Calculated properties

clean Cu(111), surface Cu atom (bonded to 9 Cu, and to N of the adsorbate; 0.2 Å above the adsorbate-free surface's top heavy atom) beside intact adsorbed HNEtMe, at a coverage of 1.14/nm²
functional: r2SCAN on r2SCAN+rVV10 geometries
ground-state QTAIM charge of Cu: 0.16 e
Bader charge on core-ionised Cu, counting the hole's positive charge: 0.66 e